DFT results

r2SCAN run on rhombohedral Br1 F1 Ga2 La5 Ni3 Si3 (R3m, rhombohedral) finished: volume = 22.2 Å³/atom
r2SCAN run on PtAg (P4/mmm) finished: theoretical density = 15.55 g cm⁻³, cohesive energy (E_coh) = 4.24 eV/atom, DOS(EF) = 0.511 per eV per atom
LDA run on orthorhombic Ge1 Hf2 Si3 (Pmmn, orthorhombic), compare: mixture finished: volume V calculated within the local density approximation (LDA) = 15.89 Å³/atom, E_f (LDA) = -0.641 eV/atom
r2SCAN run on hexagonal Be1 N2 Ti1 (P63mc, hexagonal) finished: heat of formation = -1.42 eV/atom